Computed values

According to r²SCAN+D4, GeSiAs [R3̄m, no. 166] has a shear modulus of 31 GPa and a Young's modulus of 74.9 GPa.